formula	symmetry	method	volume per atom [Å³ per atom]
Ir2Zn2Ga	P4/mbm	r²SCAN	15.3
Pt2NiGa	P4/mmm	r²SCAN	13.8
Y5Mg24	I-43m	r²SCAN	24.6
PdPt8	I4/mmm	r²SCAN	15.3
Sr2MgNpS5	Cmc2_1	r²SCAN	24.4
Sc2AlSi2	Immm	r²SCAN	17.5
Sr2Rh3CuZn4	P-4m2	r²SCAN	18.6
Ag3Zn2	Fdd2	r²SCAN	16.0
Ti4CoPd3	P4/mmm	r²SCAN	14.9
CaAg4As2	R-3m	r²SCAN	19.9
MnIr3Al4	Pmmm	r²SCAN	13.5
Sc6Ru5Au	Immm	r²SCAN	16.7
Na2GeOsO6	P1	r²SCAN	11.9
CaZnH4	Cmcm	r²SCAN	12.1
NiMn3O8	R-3m	r²SCAN+U+rVV10	10.3
CuCoZrS4	Imma	r²SCAN	17.9